| crystal | space group | theory | remark | mixing energy relative to Sr2ZnGe2OS6 and Sr2CdGe2OS6 in the P-421m structure [meV/atom] |
|---|---|---|---|---|
| ordered Sr2Zn0.5Cd0.5Ge2OS6 | P-4 | LDA | doubtful: it includes the strain energy of another functional's geometry | 0.866 |